Simulation summary

crystal, symmetry, system, theory, remark, weakest principal silicon-29 hyperfine coupling [MHz], ²⁹Si A-tensor principal component of second-largest magnitude [MHz], silicon-29 hyperfine interaction along the principal axis of strongest coupling [MHz]
diamond cubic Si, Fd-3m, "vacancy of Si next to interstitial Li, charge +1, spin 1, about C3v symmetry, nucleus: Si with 4 Si at 2.35 to 2.36 Å, 5.78 Å from the atom with the most spin, mean of 6 alike", HSE06, the isotropic part lacks core polarization, -2.34, -2.47, -5.54
4H-SiC, -, "Be_Si-Ti_Si associate, 4H polytype, charge -1, spin 1/2, on the hexagonal site of Si and the quasi-cubic site of Si, about C1 symmetry, nucleus: Si with 4 C at 1.86 to 1.90 Å, 1.86 Å from the atom with the most spin, the highest in isotropic coupling's size of 3 such", HSE06, the isotropic part lacks core polarization, 25.7, 27.5, 29.2